Simulation summary

HSE06 run on Ba3PtAu2P3 (R32) finished: formation energy = -1.04 eV/atom
HSE06 run on Ba4 Mg1 Sn1 (P4/mmm) finished: formation energy = -0.28 eV/atom
LDA run on Al1 Hg2 Li1 Se4 (I-4) finished: formation energy = -0.64 eV/atom
TM run on Cu3 V1 (Pm-3m) finished: formation energy = 0.24 eV/atom
OFR2 run on Pd1 Ti4 (I4/mmm) finished: formation energy = -0.23 eV/atom
r2SCAN run on Ba2IrO6 (Fm-3m) finished: formation energy = -1.74 eV/atom
LDA run on Ni1 Si2 Zr1 (P4/nmm) (remark: doubtful: it includes the strain energy of another functional's geometry) finished: formation energy = -0.75 eV/atom
HSE06 run on Co1 Cu1 Ti2 (Imm2) finished: formation energy = 0.06 eV/atom